Compound  Space group  Case  Functional  Remark  ΔE_sub [eV]
Ag7In  Fm-3m  Al substituting for In, 1 in 4  r²SCAN  -  0.06
L10 FePt  -  Cu_{Fe}, substituted fraction x = 1/16  MACE-MPA-0 (machine-learned potential)  -  0.19
Ge₅Si₆Sn  P4̄m2  As_{Ge} (site 3 of 3), substituted fraction x = 1/20  OFR2  doubtful: it includes the strain energy of another functional's geometry  0.40
gallium aluminum antimonide (Ga₅Al₃Sb₈)  Cm  Ge_{Al} (site 2 of 3), substituted fraction x = 1/6  LDA  doubtful: it includes the strain energy of another functional's geometry  0.92
HfSeTe  P3m1  As_{Se} (site 1 of 4), substituted fraction x = 1/16  rVV10  -  1.70
Hf-Co-Bi compound Hf₄CoBi₂  C2/c  Ir_{Co}, substituted fraction x = 1/4  r²SCAN  -  -1.42
calcium rhodium nickel boride (Ca₂Rh₄NiB₄)  Fmmm  Co_{Rh} (site 1 of 2), substituted fraction x = 1/12  r²SCAN  -  1.08
sodium scandium lead oxide (NaScPb₂O₆)  R3  In_{Pb} (site 1 of 2), substituted fraction x = 1/6  PBEsol  -  -0.04
iron aluminum silicide (Fe₄AlSi₃)  P4/mmm  Zn_{Al}, substituted fraction x = 1/4  PBEsol  -  1.36
HgMgSeTe  R3m  Cu_{Hg}, substituted fraction x = 1/7  r²SCAN  -  0.84
Pb3O4  Pbam  Mg substituting for Pb (site 1 of 2), 1 in 12  PBEsol  -  -1.19
Ca3Al3Si2NbO14  P321  Ga substituting for Al, 1 in 6  PET-OMat-S (machine-learned potential)  -  2.98
Ba2AgIn2  C2/m  Mg substituting for In (3-fold site), 1 in 12  HSE06  -  0.76
orthorhombic PdSi  -  In_{Pd}, substituted fraction x = 1/16  r²SCAN  -  3.10
Ba-Rh-Ir-Sn compound BaRhIrSn₂  I4̄m2  Sr_{Ba}, substituted fraction x = 1/5  r2SCAN+D3(BJ)-ATM  -  0.03
strontium calcium antimonide (Sr₃Ca₂Sb₃)  P6₃/mcm  Ba_{Ca}, substituted fraction x = 1/8  PBEsol  -  0.10
tantalum cobalt sulfide (Ta₉Co₂S₆)  P6̄2m  Fe_{Co}, substituted fraction x = 1/4  r²SCAN  -  0.48
Ca-Au-Al compound CaAu₂Al  R3̄m  Zr_{Ca}, substituted fraction x = 1/8  PET-MAD-S 1.6 (machine-learned potential)  -  1.05
kagome-staircase Ni₃O₈V₂  -  Zn_{V}, substituted fraction x = 1/4  r²SCAN  -  6.97
K2LiGaAs2  Cmce  Cd substituting for Ga, 1 in 4  PET-OMat-S (machine-learned potential)  -  0.59
P₄RuSi₄  P1  Pb_{Si} (site 2 of 4), substituted fraction x = 1/16  LDA  doubtful: it includes the strain energy of another functional's geometry  1.78
scheelite-type LuVO4  I41/a  Ge substituting for V, 1 in 4  PBEsol  -  4.50
L12-ordered Fe₃Pt  -  Ti_{Pt}, substituted fraction x = 1/8  PET-OMat-S (machine-learned potential)  -  0.27
ZrNb3C4  R-3m  B substituting for C (next to 3 Nb and 3 Zr), 1 in 16  BEEF-vdW  doubtful: it includes the strain energy of another functional's geometry  0.51